| formula | system | method | min. As-C bond distance [angstrom] | longest As–C bond length [angstrom] |
|---|---|---|---|---|
| gaseous triethylarsine (AsEt3) | As atom (bonded to 3 C), isolated molecule | r2SCAN+rVV10 | 1.98 | 1.99 |